{"compound": "BiSe₂", "space_group": "C2/m", "system": "[010] axis strained uniaxially by -2.4%", "method": "GFN1-xTB (tight binding)", "strain energy [meV per atom]": 2.514, "σ (uniaxial, tension positive) [GPa]": -1.468}
{"compound": "Mo₂PbSrO₈", "space_group": "I4̄", "system": "under uniaxial strain of +1.6% in the [001] direction, other dimensions fixed", "method": "MACE-MPA-0 (machine-learned potential)", "strain energy [meV per atom]": 1.150, "σ (uniaxial, tension positive) [GPa]": 1.484}
{"compound": "Zr3Se", "space_group": "Cmcm", "system": "+1.5% uniaxial strain along [010]", "method": "MACE-MPA-0 (machine-learned potential)", "strain energy [meV per atom]": 1.785, "σ (uniaxial, tension positive) [GPa]": 1.809}
{"compound": "AlCu₄", "space_group": "P2₁3", "system": "biaxial ε_∥ = -1%, (110) plane", "method": "r2SCAN", "strain energy [meV per atom]": 2.032, "half-trace of the in-plane stress tensor (compression negative) [GPa]": -2.332}
{"compound": "K₃SbO₄", "space_group": "P4̄3n", "system": "biaxial ε_∥ = -4.5%, (001) plane", "method": "PBEsol", "strain energy [meV per atom]": 22.29, "half-trace of the in-plane stress tensor (compression negative) [GPa]": -4.018}
{"compound": "cubic Cu₃N", "system": "shear strain of +1.8% between the [001] and [110] directions", "method": "PBEsol", "strain energy [meV per atom]": 0.211, "shearing stress [GPa]": 0.351}
{"compound": "Al₅Ga₃N₇P", "space_group": "P3m1", "system": "shear strain of +0.75% between the [11̄00] and [0001] directions", "method": "SevenNet-0 (machine-learned potential)", "strain energy [meV per atom]": 0.131, "shearing stress [GPa]": 0.467}
{"compound": "CuPt₅Co₄", "space_group": "P4/mmm", "system": "biaxial ε_∥ = +2%, (001) plane", "method": "EAM (force field)", "strain energy [meV per atom]": 4.712, "half-trace of the in-plane stress tensor (compression negative) [GPa]": 2.813}